DFT results

(110) face of tungsten with a half monolayer of atomic oxygen adsorbed in threefold hollow positions (2×1 periodicity), reaction Hf(NMe2)4 → C8H23HfN4* + H* (by C-H scission, on the surface's metal atoms; Hf(NMe2)4 = tetrakis(dimethylamido)hafnium) at a full inhibitor layer of butanethiol (bound by BuSH → C4H9S* + ½ H2; 5.3 per nm²), 1.70 nm² cell by rev-vdW-DF2//r2SCAN+rVV10 (remark: not checked against measurements; from a constrained structure, not a true saddle) => ΔE‡ relative to the separated reactants 3.51 eV, energy barrier with respect to the adsorbed state 4.02 eV, ΔE_TS, inhibited minus uninhibited surface, each at its best site 5.41 eV
α-cristobalite SiO2(101) surface with 4.9 Cl atoms per nm², (cyclopentadienyl)tris(dimethylamido)hafnium adsorbed, 1.63 nm² cell by r2SCAN+rVV10 (remark: not checked against measurements) => molecular adsorption energy (negative if bound) -0.62 eV
OH-terminated amorphous HfO2 (6.7 OH nm⁻²), H2O adsorbed on a full inhibitor layer of acetic acid (bound by AcOH + OH* → C2H3O2* + H2O; 6.7 per nm²), 1.19 nm² cell by transition-state theory on rev-vdW-DF2//r2SCAN+rVV10 (remark: r2SCAN+rVV10 missed its lab check on layers' densities and losses; one patch of a glass that a learned potential made) => k_B T² d ln k_des/dT for molecular desorption at 250 °C 0.45 eV, lg(k_des/s⁻¹), molecular desorption, T = 150 °C 10.6, lg(k_des/s⁻¹), molecular desorption, T = 250 °C 11.6, lg(k_des/s⁻¹), molecular desorption, T = 350 °C 12.3, lg(k_des/s⁻¹), molecular desorption, T = 450 °C 12.8
clean TiN (100) facet, MoCl5 adsorbed on a full inhibitor layer of diethyl sulfide (bound by Et2S → C2H5S* + C2H5*; 2.2 per nm²), less one molecule per cell,, 1.78 nm² cell by optB88-vdW//r2SCAN+rVV10 (remark: not checked against measurements; its electronic state is in doubt) => molecular adsorption energy (negative if bound) -4.91 eV